Calculated properties

When the SiH2(GeH3)-GeH3 + CH3C(O)OOH reaction in water (Si-Ge bond oxidation, cluster model of SiGe) (1 M etchant, 3 extra explicit solvent waters, competing path to the lowest found, oxidation in multiple steps) is calculated with ωB97M-V/SMD//B3LYP-D4 (remark: this method missed its lab check; ωB97M-V's barriers for Ge and SiGe are far above those from measured etch rates), the overall free-energy barrier ΔG‡ (25 °C, largest climb from the reactants or any earlier minimum) is 120.1 kJ mol⁻¹. When gaseous InCl2(OPh) (name: dichloro(phenoxo)indium) is calculated with binary-encounter-Bethe (BEB) theory on Hartree-Fock orbitals with an ωB97M-V threshold (remark: not checked against measurements), the total cross section for ionization by electron impact at 70 eV is 22.5 Å², the total cross section for ionization by electron impact at 100 eV is 22.1 Å², the total cross section for ionization by electron impact at 200 eV is 17.9 Å², the total cross section for ionization by electron impact at 500 eV is 10.7 Å² and the total cross section for ionization by electron impact at 1000 eV is 6.58 Å².